Relaxed structures from a DFT study of these cases:
- N on Si's site with added H near the interface of Si3N4 on Si(001)
- N on Si's site near the interface of Si3N4 on Si(001)

They can include metastable forms and reference structures, such as a clean host or a free molecule. Learned potentials proposed many of the starting structures, and made any amorphous part.

A periodic cell (H18N73Si162, charge -1), relaxed in HSE06:
253
Lattice="11.5491 0 0 0 11.5491 0 0.5542 0.4135 28.1478" pbc="T T T"
N 6.881 3.531 0.03
Si 6.563 8.939 0.029
N 11.419 5.006 0.106
N 6.549 10.626 0.109
H 0.117 5.973 0.272
N 4.059 3.938 0.459
N 4.166 0.221 0.568
Si 9.716 0.444 0.802
Si 9.932 4.552 0.98
Si 9.723 8.466 0.959
Si 2.505 3.459 1.142
Si 5.66 3.801 1.213
Si 2.559 11.518 1.234
Si 2.85 7.721 1.357
Si 5.655 11.408 1.407
Si 5.242 7.829 1.569
Si 9.98 2.36 2.219
Si 2.158 5.655 2.353
Si 9.795 6.386 2.378
Si 5.918 5.802 2.526
Si 9.656 10.194 2.489
Si 6.011 1.913 2.577
Si 2.2 9.641 2.59
Si 2.291 1.804 2.705
Si 5.75 9.679 2.94
Si 8.058 2.155 3.735
Si 0.218 6.049 3.704
Si 0.224 2.146 3.789
Si 7.911 6.047 3.796
Si 0.133 9.878 3.774
Si 3.997 5.767 3.901
Si 7.861 9.84 3.976
Si 4.17 1.926 4.062
Si 3.875 9.735 4.235
Si 0.22 4.104 5.118
Si 7.97 4.071 5.138
Si 0.218 7.917 5.146
Si 0.202 0.222 5.2
Si 7.934 0.267 5.245
Si 4.084 3.922 5.315
Si 3.989 7.697 5.334
Si 7.907 7.88 5.279
Si 4.042 0.122 5.508
Si 9.878 4.053 6.538
Si 9.858 0.178 6.617
Si 2.1 4.024 6.579
Si 6.058 4.024 6.579
Si 2.062 7.84 6.635
Si 5.969 7.834 6.623
Si 9.889 7.847 6.583
Si 2.049 0.202 6.703
Si 6.051 0.186 6.701
Si 9.877 2.147 7.941
Si 2.089 2.15 8.01
Si 6.023 2.143 8.004
Si 2.101 5.921 7.983
Si 6.012 5.923 7.983
Si 9.888 5.932 7.977
Si 2.115 9.768 7.994
Si 6.017 9.757 7.994
Si 9.893 9.768 7.972
Si 4.055 2.147 9.326
Si 7.971 2.144 9.323
Si 4.05 5.937 9.316
Si 7.944 5.939 9.323
Si 7.959 9.716 9.32
Si 4.059 9.785 9.331
Si 0.201 2.148 9.392
Si 0.242 5.895 9.406
Si 0.246 9.784 9.414
Si 4.099 0.186 10.641
Si 7.997 11.699 10.563
Si 0.305 0.223 10.735
Si 4.074 4.055 10.726
Si 7.944 4.059 10.721
Si 4.048 7.845 10.704
Si 7.904 7.815 10.743
Si 0.283 4.011 10.845
Si 0.212 7.824 10.762
Si 6.087 0.235 11.876
Si 9.87 11.683 11.974
Si 2.264 0.309 12.126
Si 6 3.987 12.06
Si 9.854 4.059 12.108
Si 5.944 7.821 12.108
Si 9.821 7.784 12.117
Si 2.147 7.85 12.123
Si 2.257 3.999 12.245
Si 5.991 9.894 13.247
Si 5.785 2.031 13.314
Si 9.843 2.056 13.291
Si 2.1 9.87 13.342
Si 9.81 9.765 13.354
Si 5.901 5.868 13.517
Si 2.138 5.95 13.584
Si 9.805 5.915 13.601
Si 2.43 2.132 13.756
Si 7.813 2.016 14.445
Si 11.785 2.025 14.6
Si 4.063 10.155 14.565
Si 7.862 9.753 14.666
Si 11.716 9.793 14.713
Si 7.798 5.841 14.921
Si 4.015 5.873 15.035
Si 11.762 5.924 14.989
N 3.409 2.166 15.3
Si 4.084 8.251 15.916
Si 7.829 11.753 15.886
Si 3.865 0.574 16.032
Si 7.826 3.709 16.037
Si 11.607 11.735 16.026
Si 11.67 3.786 16.099
Si 7.746 7.881 16.133
Si 11.823 7.987 16.236
Si 3.806 3.529 16.444
H 9.6 9.815 17.126
Si 9.645 0.683 17.273
Si 9.747 3.148 17.265
Si 9.719 8.321 17.289
Si 5.951 11.784 17.278
Si 5.842 8.555 17.406
Si 2.336 8.688 17.377
Si 1.949 11.795 17.398
Si 6.116 3.171 17.589
Si 1.738 3.292 17.741
N 5.918 10.195 18.048
N 2.102 10.25 18.247
N 6.256 1.541 18.439
N 1.556 1.631 18.491
N 2.744 7.438 18.529
N 5.608 7.436 18.724
H 6.577 10.197 18.831
N 9.764 3.993 18.859
N 6.598 4.306 18.898
N 1.292 4.525 18.945
H 6.386 6.802 18.863
H 11.559 7.204 18.882
N 3.984 5.098 19.403
Si 4.15 6.835 19.381
N 11.121 9.892 19.425
Si 9.91 11.154 19.384
Si 1.334 7.342 19.522
Si 8.18 4.062 19.638
Si 9.812 8.716 19.597
Si 11.289 4.238 19.747
Si 1.234 10.152 19.773
Si 0.741 1.357 20.049
Si 5.332 4.286 20.146
N 8.741 10.07 20.108
Si 6.389 1.69 20.188
Si 2.44 4.901 20.242
N 10.638 0.848 20.252
H 10.02 1.625 20.452
N 1.621 8.736 20.538
N 7.788 2.63 20.601
N 5.07 2.693 20.677
N 0.466 2.918 20.651
N 1.72 6.34 20.803
N 1.576 11.533 20.802
H 3.987 10.24 20.878
N 9.288 7.764 20.977
H 6.123 8.676 21.033
N 8.361 5.054 21.057
N 4.137 7.16 21.164
N 10.921 5.064 21.26
N 5.981 0.568 21.492
Si 2.563 7.72 21.512
N 5.754 5.083 21.626
H 6.505 5.757 21.565
Si 8.347 9.221 21.581
Si 9.569 6.149 21.662
N 6.619 9.234 21.724
N 3.067 4.377 21.791
N 3.982 10.405 21.884
Si 11.227 3.49 22.035
Si 8.28 3.595 21.97
Si 4.871 1.793 22.14
Si 4.267 5.692 22.183
Si 2.639 11.477 22.215
Si 5.696 10.583 22.281
N 3.158 1.576 22.357
N 9.761 2.775 22.36
H 11.594 8.721 22.442
Si 2.49 3.109 22.816
H 11.017 11.573 22.801
N 11.306 7.959 23.043
N 2.407 8.076 23.102
N 0.807 3.053 23.207
N 8.966 9.544 23.215
N 9.267 6.424 23.398
N 7.987 3.815 23.689
N 5.432 2.024 23.803
Si 9.812 8.087 23.807
N 2.086 10.843 23.794
N 10.884 11.532 23.809
N 8.219 0.946 23.858
Si 9.096 2.42 23.886
N 4.216 5.936 23.895
Si 1.104 7.428 23.927
N 6.053 10.82 23.994
N 1.36 5.788 24.105
H 4.424 7.93 24.234
Si 9.224 11.08 24.17
Si 2.66 9.254 24.297
Si 6.583 0.878 24.435
N 3.073 3.519 24.359
H 0.604 5.276 24.545
Si 8.386 5.329 24.463
Si 2.831 5.192 24.738
N 4.293 8.831 24.682
Si 11.985 2.747 24.832
Si 0.794 11.543 24.765
N 7.035 6.291 24.881
N 10.275 2.529 25.049
Si 5.485 5.635 25.003
Si 4.458 2.784 25.053
N 1.4 8.442 25.311
Si 5.556 9.77 25.277
N 1.29 1.487 25.529
N 10.095 8.401 25.534
N 5.227 4.132 25.773
N 8.801 10.83 25.844
N 11.947 4.076 25.91
N 9.117 4.897 25.997
N 11.888 10.719 26.14
N 6.578 1.003 26.18
Si 10.301 3.728 26.238
Si 11.658 9.043 26.243
N 3.927 1.718 26.304
N 6.981 8.831 26.277
Si 8.818 9.219 26.343
Si 6.764 7.066 26.434
N 2.818 5.323 26.481
N 4.756 10.572 26.519
N 5.188 6.508 26.553
Si 2.312 1.709 26.936
Si 5.045 0.626 26.995
H 4.039 10.034 26.983
Si 8.002 11.927 27.025
Si 4.446 5.05 27.061
Si 1.426 4.559 27.162
H 10.217 3.242 27.616
Si 8.593 5.087 27.67
N 7.785 6.58 27.683
Si 12 11.072 27.819
N 9.037 1.303 27.904
N 2.079 3.173 27.938
N 11.601 9.249 28.01
N 2.041 11.878 27.995
H 7.775 2.978 28.128
H 8.376 7.314 28.06
H 3.025 8.319 28.075
N 8.846 8.993 28.052

A periodic cell (H19N73Si162, charge -2), relaxed in r2SCAN:
254
Lattice="11.5491 0 0 0 11.5491 0 0.5542 0.4135 28.1478" pbc="T T T"
N 6.865 3.539 0.022
Si 6.57 8.955 0.041
N 11.406 5.035 0.077
N 6.571 10.643 0.125
H 0.121 5.995 0.266
N 4.041 3.941 0.456
N 4.166 0.23 0.573
Si 9.722 0.467 0.786
Si 9.93 4.57 0.974
Si 9.723 8.473 0.967
Si 2.483 3.472 1.137
Si 5.643 3.811 1.207
Si 2.557 11.53 1.238
Si 2.82 7.745 1.318
Si 5.657 11.426 1.411
Si 5.213 7.85 1.542
Si 9.974 2.385 2.206
Si 2.131 5.682 2.331
Si 9.775 6.405 2.363
Si 5.887 5.824 2.497
Si 9.635 10.222 2.466
Si 5.996 1.936 2.571
Si 2.171 9.654 2.574
Si 2.273 1.824 2.699
Si 5.721 9.694 2.926
Si 8.04 2.194 3.711
Si 0.19 6.083 3.683
Si 0.207 2.18 3.776
Si 7.877 6.074 3.753
Si 0.102 9.915 3.752
Si 3.969 5.798 3.878
Si 7.831 9.879 3.938
Si 4.15 1.96 4.05
Si 3.846 9.76 4.218
Si 0.186 4.144 5.096
Si 7.936 4.113 5.105
Si 0.169 7.955 5.117
Si 0.169 0.259 5.175
Si 7.895 0.306 5.206
Si 7.861 7.913 5.216
Si 4.05 3.959 5.297
Si 3.953 7.726 5.313
Si 4.008 0.153 5.487
Si 9.835 4.112 6.507
Si 9.814 7.897 6.526
Si 9.811 0.231 6.574
Si 2.062 4.071 6.554
Si 6.028 4.071 6.55
Si 2.012 7.878 6.592
Si 5.947 7.869 6.577
Si 2.011 0.238 6.675
Si 6.02 0.223 6.67
Si 9.815 2.202 7.896
Si 5.983 5.975 7.948
Si 9.819 6.006 7.93
Si 2.056 9.798 7.949
Si 5.989 9.786 7.947
Si 9.809 9.819 7.901
Si 2.036 2.192 7.971
Si 5.984 2.186 7.965
Si 2.047 5.976 7.95
Si 4.022 9.788 9.249
Si 4.011 2.204 9.27
Si 7.918 2.208 9.302
Si 11.683 2.209 9.335
Si 4.013 6.024 9.253
Si 7.899 6.011 9.312
Si 11.71 5.998 9.343
Si 7.913 9.786 9.301
Si 11.693 9.795 9.316
Si 4.019 0.195 10.512
Si 7.922 0.227 10.564
Si 11.691 0.222 10.589
Si 4.002 4.144 10.633
Si 7.897 4.121 10.709
Si 11.704 4.116 10.738
Si 4.02 7.902 10.691
Si 7.878 7.897 10.731
Si 11.731 7.902 10.744
Si 5.959 0.234 11.825
Si 2.101 0.223 11.864
Si 2.115 4.198 12.049
Si 5.917 4.197 11.997
Si 9.801 11.712 11.972
Si 9.798 4.084 12.109
Si 9.8 7.804 12.109
Si 2.126 7.931 12.123
Si 5.924 7.924 12.098
Si 2.366 2.152 13.146
Si 5.678 2.162 13.107
Si 9.804 2.074 13.318
Si 9.797 9.783 13.346
Si 5.923 9.977 13.307
Si 2.138 9.971 13.362
Si 5.839 6.029 13.529
Si 9.808 5.926 13.613
Si 2.195 6.049 13.571
N 4.03 2.197 13.731
Si 7.686 2.008 14.501
Si 0.354 2.026 14.562
H 4.034 2.746 14.617
Si 7.851 9.764 14.658
Si 11.727 9.798 14.69
Si 4.054 10.438 14.7
Si 7.772 5.832 14.894
Si 11.814 5.911 14.97
Si 4.034 6.124 15.108
Si 4.126 8.461 15.879
Si 7.814 11.718 15.938
Si 11.681 11.726 16.005
Si 7.798 3.706 16.083
Si 11.814 3.76 16.119
Si 7.757 7.861 16.108
Si 11.864 7.974 16.216
Si 4.026 0.629 16.446
Si 3.998 3.055 16.767
H 9.615 9.775 17.139
Si 9.806 3.154 17.232
Si 9.698 0.685 17.252
Si 9.741 8.28 17.266
Si 5.893 8.508 17.438
Si 2.383 8.668 17.388
Si 6.061 11.619 17.511
Si 1.965 11.727 17.482
Si 6.17 3.046 17.723
Si 1.842 3.139 17.829
N 6.125 10.041 18.265
N 2.082 10.181 18.315
N 2.773 7.404 18.539
N 6.49 1.413 18.575
N 1.452 1.508 18.568
H 6.296 6.503 18.582
N 5.652 7.289 18.665
N 9.808 3.96 18.866
H 11.591 7.129 18.891
H 6.897 9.975 18.939
N 6.669 4.255 18.962
N 1.354 4.426 18.981
Si 4.185 6.784 19.368
Si 9.883 11.133 19.398
N 4.035 5.058 19.45
Si 1.362 7.291 19.528
N 11.096 9.87 19.463
Si 9.8 8.681 19.583
Si 8.243 4.024 19.688
Si 11.332 4.188 19.762
Si 1.209 10.098 19.822
Si 0.67 1.282 20.123
N 8.698 10.027 20.087
Si 5.383 4.241 20.177
Si 6.489 1.627 20.285
Si 2.491 4.848 20.256
N 10.562 0.782 20.367
H 9.947 1.569 20.549
N 1.599 8.677 20.572
N 5.139 2.644 20.714
N 7.856 2.603 20.691
N 0.44 2.856 20.691
N 1.767 6.289 20.807
H 4.006 10.204 20.888
N 1.532 11.471 20.877
N 9.309 7.743 20.988
N 8.403 5.04 21.094
H 6.12 8.621 21.072
N 4.174 7.148 21.168
N 10.964 5.049 21.268
Si 2.589 7.682 21.52
N 6.024 0.523 21.569
H 6.523 5.753 21.569
Si 8.348 9.189 21.584
N 5.796 5.053 21.663
Si 9.61 6.134 21.673
N 3.101 4.337 21.818
N 6.622 9.175 21.767
N 3.993 10.37 21.897
Si 8.296 3.605 22.031
Si 11.247 3.485 22.065
Si 4.891 1.758 22.165
Si 4.303 5.674 22.189
Si 2.647 11.44 22.237
Si 5.706 10.535 22.313
N 3.174 1.54 22.377
N 9.783 2.812 22.445
H 11.606 8.7 22.415
Si 2.511 3.077 22.838
H 11.034 11.559 22.799
N 11.321 7.965 23.052
N 2.43 8.053 23.114
N 0.827 3.027 23.232
N 8.974 9.535 23.221
N 9.3 6.409 23.418
N 7.972 3.81 23.748
N 5.443 2.014 23.827
Si 9.827 8.081 23.816
N 2.114 10.816 23.829
N 10.904 11.518 23.811
N 8.227 0.938 23.869
Si 9.094 2.418 23.939
N 4.234 5.927 23.903
Si 1.115 7.414 23.925
N 6.059 10.797 24.024
N 1.367 5.771 24.081
H 4.45 7.907 24.249
Si 9.239 11.074 24.169
Si 2.678 9.222 24.317
Si 6.59 0.862 24.442
N 3.09 3.51 24.378
H 0.605 5.252 24.504
Si 8.402 5.33 24.486
Si 2.838 5.187 24.728
N 4.309 8.801 24.711
Si 11.979 2.726 24.847
Si 0.811 11.525 24.773
N 7.052 6.303 24.893
Si 5.506 5.631 25.009
N 10.272 2.493 25.108
Si 4.477 2.786 25.069
N 1.412 8.409 25.329
Si 5.56 9.753 25.304
N 1.298 1.473 25.538
N 10.104 8.389 25.549
N 5.248 4.132 25.79
N 11.951 4.075 25.901
N 8.822 10.831 25.853
N 9.132 4.896 26.02
N 11.901 10.7 26.146
N 6.583 0.998 26.189
N 3.933 1.724 26.317
Si 10.314 3.724 26.262
N 6.988 8.836 26.289
Si 11.673 9.023 26.258
Si 8.829 9.219 26.349
Si 6.771 7.073 26.447
N 2.82 5.334 26.473
N 4.754 10.567 26.539
N 5.196 6.516 26.564
Si 2.314 1.714 26.937
Si 5.044 0.627 27.002
H 4.032 10.036 27.007
Si 8.013 11.936 27.025
Si 1.424 4.576 27.148
Si 4.446 5.061 27.06
H 10.276 3.276 27.652
Si 8.593 5.092 27.684
N 7.792 6.586 27.695
Si 12.008 11.072 27.821
N 9.043 1.336 27.887
N 2.063 3.183 27.931
H 2.994 8.35 28.035
N 11.614 9.241 28.028
N 2.047 11.883 27.995
H 7.756 2.984 28.113
H 8.383 7.319 28.077
N 8.851 9.001 28.06

A periodic cell (H19N73Si162, charge -2), relaxed in r2SCAN:
254
Lattice="11.5491 0 0 0 11.5491 0 0.5542 0.4135 28.1478" pbc="T T T"
N 6.864 3.532 0.024
Si 6.569 8.949 0.046
N 11.405 5.028 0.078
N 6.567 10.636 0.125
H 0.125 5.984 0.275
N 4.041 3.932 0.457
N 4.164 0.222 0.574
Si 9.719 0.459 0.791
Si 9.93 4.562 0.977
Si 9.723 8.464 0.971
Si 2.484 3.464 1.14
Si 5.642 3.802 1.209
Si 2.555 11.522 1.242
Si 2.819 7.738 1.321
Si 5.655 11.419 1.413
Si 5.212 7.842 1.545
Si 9.972 2.377 2.21
Si 2.131 5.675 2.332
Si 9.774 6.396 2.368
Si 5.885 5.814 2.499
Si 9.634 10.213 2.471
Si 5.994 1.929 2.574
Si 2.169 9.647 2.578
Si 2.272 1.817 2.701
Si 5.72 9.687 2.929
Si 8.038 2.186 3.715
Si 0.192 6.072 3.686
Si 0.206 2.172 3.778
Si 7.874 6.064 3.756
Si 0.101 9.905 3.759
Si 3.968 5.787 3.881
Si 7.83 9.869 3.945
Si 4.149 1.95 4.053
Si 3.845 9.751 4.223
Si 0.186 4.134 5.102
Si 7.932 4.103 5.109
Si 0.169 7.941 5.121
Si 0.169 0.253 5.178
Si 7.893 0.298 5.21
Si 7.858 7.901 5.22
Si 4.048 3.949 5.301
Si 3.952 7.715 5.317
Si 4.007 0.144 5.491
Si 9.831 4.1 6.509
Si 9.812 7.873 6.527
Si 9.812 0.225 6.574
Si 2.061 4.06 6.561
Si 6.025 4.059 6.556
Si 2.013 7.868 6.598
Si 5.944 7.858 6.584
Si 2.01 0.232 6.678
Si 6.018 0.216 6.675
Si 9.813 2.195 7.903
Si 9.816 5.985 7.943
Si 5.986 9.779 7.949
Si 9.81 9.803 7.883
Si 2.038 2.183 7.982
Si 5.979 2.177 7.976
Si 2.046 5.964 7.957
Si 5.979 5.962 7.955
Si 2.058 9.792 7.951
Si 4.009 2.195 9.287
Si 7.917 2.195 9.309
Si 11.681 2.198 9.341
Si 4.011 6.009 9.263
Si 7.891 5.983 9.325
Si 4.021 9.8 9.257
Si 7.921 9.774 9.286
Si 11.685 9.781 9.301
Si 11.711 5.97 9.354
Si 4.017 0.195 10.544
Si 7.927 0.206 10.556
Si 11.681 0.201 10.578
Si 3.999 4.135 10.653
Si 7.875 4.096 10.735
Si 4.018 7.902 10.681
Si 7.885 7.891 10.714
Si 11.721 7.892 10.727
Si 11.722 4.093 10.765
Si 5.982 0.257 11.827
Si 2.071 0.245 11.863
Si 5.894 4.164 12.042
Si 9.799 11.706 11.966
Si 9.797 4.069 12.111
Si 2.135 4.169 12.096
Si 9.798 7.8 12.102
Si 2.112 7.935 12.098
Si 5.936 7.931 12.069
Si 2.442 2.123 13.211
Si 5.597 2.133 13.178
Si 9.803 2.063 13.324
Si 9.795 9.778 13.342
Si 2.109 9.973 13.328
Si 5.945 9.98 13.274
Si 5.844 6.048 13.503
Si 9.808 5.92 13.604
Si 2.195 6.067 13.554
N 4.026 1.962 13.735
Si 0.352 2.021 14.549
Si 7.683 2.01 14.486
Si 4.048 10.406 14.626
Si 7.85 9.765 14.655
Si 11.722 9.796 14.687
Si 7.769 5.844 14.883
Si 11.816 5.918 14.959
Si 4.043 6.218 15.047
H 3.97 3.823 15.715
Si 4.12 8.481 15.875
Si 7.817 11.725 15.931
Si 11.67 11.729 16
Si 7.825 3.713 16.063
Si 11.79 3.76 16.099
Si 7.755 7.865 16.106
Si 11.853 7.973 16.214
Si 4.017 0.547 16.36
Si 3.997 2.882 16.855
Si 9.806 3.15 17.243
H 9.611 9.776 17.152
Si 9.695 0.675 17.26
Si 9.735 8.281 17.27
Si 5.89 8.51 17.433
Si 2.372 8.659 17.381
Si 6.052 11.615 17.492
Si 1.962 11.711 17.471
Si 6.229 3.046 17.72
Si 1.789 3.132 17.824
N 6.121 10.045 18.258
N 2.074 10.174 18.312
N 2.77 7.397 18.533
N 6.469 1.417 18.564
N 1.468 1.504 18.57
H 6.3 6.513 18.583
N 5.648 7.29 18.663
N 9.809 3.96 18.877
H 11.589 7.122 18.889
H 6.898 9.983 18.927
N 6.674 4.254 18.967
N 1.35 4.419 18.982
N 4.034 5.048 19.444
Si 4.182 6.778 19.363
Si 9.882 11.127 19.403
Si 1.361 7.286 19.524
N 11.093 9.863 19.471
Si 9.796 8.675 19.587
Si 8.247 4.022 19.696
Si 11.329 4.186 19.772
Si 1.206 10.091 19.821
Si 0.677 1.277 20.126
N 8.697 10.023 20.096
Si 5.382 4.238 20.179
Si 6.481 1.623 20.281
Si 2.491 4.842 20.256
N 10.569 0.78 20.364
H 9.956 1.567 20.544
N 1.6 8.67 20.57
N 5.13 2.639 20.705
N 7.851 2.597 20.689
N 0.443 2.852 20.694
N 1.764 6.282 20.803
H 4.004 10.197 20.888
N 1.535 11.465 20.875
N 9.304 7.735 20.992
N 8.402 5.032 21.103
H 6.119 8.618 21.07
N 4.17 7.138 21.165
N 10.964 5.042 21.278
Si 2.586 7.674 21.519
N 6.018 0.517 21.562
H 6.524 5.743 21.575
Si 8.346 9.182 21.589
N 5.794 5.047 21.664
Si 9.609 6.128 21.682
N 3.1 4.331 21.817
N 6.62 9.168 21.769
N 3.991 10.364 21.897
Si 8.296 3.593 22.035
Si 11.246 3.475 22.07
Si 4.887 1.753 22.163
Si 4.301 5.668 22.191
Si 2.646 11.432 22.239
Si 5.704 10.528 22.313
N 3.171 1.534 22.375
N 9.782 2.798 22.444
H 11.603 8.698 22.424
Si 2.509 3.072 22.839
H 11.032 11.551 22.801
N 2.428 8.046 23.112
N 11.318 7.956 23.053
N 0.826 3.019 23.235
N 8.972 9.526 23.225
N 9.3 6.4 23.424
N 5.442 2.008 23.823
N 7.973 3.8 23.751
Si 9.826 8.072 23.822
N 2.112 10.808 23.828
N 10.902 11.509 23.814
N 8.226 0.929 23.869
Si 9.095 2.407 23.941
N 4.233 5.921 23.903
Si 1.113 7.406 23.926
N 6.056 10.791 24.023
N 1.366 5.763 24.082
H 4.45 7.899 24.248
Si 9.237 11.065 24.173
Si 2.677 9.214 24.317
Si 6.589 0.855 24.443
N 3.091 3.504 24.377
H 0.605 5.245 24.51
Si 8.401 5.321 24.491
Si 2.837 5.18 24.731
N 4.308 8.794 24.708
Si 0.81 11.517 24.776
Si 11.979 2.719 24.851
N 7.051 6.295 24.895
Si 5.505 5.624 25.011
N 10.273 2.485 25.109
Si 4.476 2.778 25.069
N 1.411 8.402 25.329
Si 5.56 9.746 25.304
N 1.299 1.465 25.539
N 10.104 8.382 25.552
N 5.247 4.125 25.79
N 11.95 4.068 25.903
N 8.82 10.823 25.855
N 9.131 4.886 26.023
N 11.901 10.692 26.148
N 6.581 0.991 26.189
N 3.933 1.716 26.317
Si 10.313 3.715 26.266
N 6.987 8.829 26.289
Si 11.673 9.015 26.262
Si 6.77 7.066 26.448
Si 8.828 9.212 26.353
N 2.82 5.326 26.474
N 4.752 10.56 26.537
N 5.195 6.508 26.564
Si 2.314 1.706 26.94
Si 5.043 0.619 27.003
H 4.035 10.027 27.01
Si 8.011 11.929 27.027
Si 4.445 5.053 27.062
Si 1.424 4.568 27.151
H 10.276 3.265 27.654
Si 8.592 5.084 27.688
N 7.792 6.579 27.695
Si 12.006 11.065 27.824
N 9.043 1.328 27.888
N 2.064 3.175 27.932
H 2.996 8.344 28.038
N 11.612 9.233 28.03
N 2.046 11.875 27.997
H 7.755 2.977 28.117
H 8.381 7.311 28.081
N 8.849 8.994 28.063
